First-principles data

1. ReO3F (space group Cmc21): r²SCAN+rVV10 formation energy per atom -1.83 eV atom⁻¹
2. La3SnN (space group Pm-3m): r²SCAN+rVV10 formation energy per atom -1.19 eV atom⁻¹
3. RaEuO2 (space group R-3m): r²SCAN formation energy per atom -2.72 eV atom⁻¹
4. L21 Ni2CuSb: r²SCAN formation energy per atom -0.06 eV atom⁻¹
5. indium aluminum sulfide InAlS3 (space group #9): r²SCAN formation energy per atom -1.01 eV atom⁻¹
6. magnesium nickel silicide MgNiSi (space group #62): r²SCAN formation energy per atom -0.40 eV atom⁻¹
7. rhodium indium antimonide Rh2In2Sb (space group #164): r²SCAN formation energy per atom -0.44 eV atom⁻¹
8. lithium nickel nitride LiNiN (space group #51): r²SCAN+rVV10 formation energy per atom -0.16 eV atom⁻¹